{"compound": "BaCdOS", "space_group": "P63mc", "method": "DFT-r2SCAN", "calculated E_gap [eV]": 2.39}
{"compound": "Al₂PAs", "space_group": "Pmc2₁", "system": "external pressure of 6 GPa", "method": "DD-RSH-CAM", "calculated E_gap [eV]": 2.41}